SiH3(NEt2) adsorbed on Ir(111), with a quarter layer of O in fcc hollows (2×2), coverage 0.98 per nm², intact; vdW-DF2 (remark: not checked against measurements; at best metastable, as a reacted form is lower in r2SCAN+rVV10); adsorption energy (negative if bound) -0.75 eV
amorphous InGaZnO4, Zn atom (bonded to 4 O; to 5 O without the defect; 2.41 Å from the defect) at interstitial H (charge -1; as a hydroxyl; nearest metals Zn at 2.4 Å, Zn at 2.4 Å, Zn at 2.4 Å, Zn at 2.9 Å and Zn at 3.0 Å); HSE06 on r²SCAN geometries (remark: such values missed their lab check; a learned potential made the glass; metals trap two of the electrons, and in HSE06 such forms are almost never as stable as charge +1; includes a lasting rearrangement of the glass; the sign means little, as η is near 1); quadrupole coupling C_Q of ⁶⁷Zn -16.8 MHz